First-principles data

[MACE-MPA-0 (machine-learned potential)] Sn2MnY6 (P-62m, No. 189): mean atomic volume = 28.2 Å³/atom
[PET-OMAD-S (machine-learned potential)] InTi2Hf3 (Cmmm, No. 65): mean atomic volume = 19.8 Å³/atom
[MACE-MPA-0 (machine-learned potential)] RuNb4 (C2/m, No. 12) (remark: without LO-TO splitting): highest phonon wavenumber at q = 0 (without LO–TO splitting) = 237 1/cm
[rVV10] 2H-molybdenum(IV) telluride (P6_3/mmc, No. 194), iridium incorporated on the molybdenum sublattice, 1 out of 8 (remark: doubtful: it includes the strain energy of another functional's geometry): substitution energy E_sub = 1.47 eV
[r2SCAN+rVV10] copper(II) metasilicate (Pmma, No. 51), silver incorporated on the copper sublattice, 1 out of 8 (remark: not the ground state): substitution energy E_sub = 1.97 eV
[PBEsol] Au10VNb (C2/m, No. 12) (remark: not the ground state): magnetic moment = 0.15 μ_B/atom
[HSE12s] Ni2Pt4Fe3 (C2/m, No. 12): calculated bandgap = 0.00 eV
[HSE12] Sr2YCu3O6, (101) film, about 11 Å thick (on the ordered crystal's own axes), with Au for the outermost Cu: calculated bandgap = 0.00 eV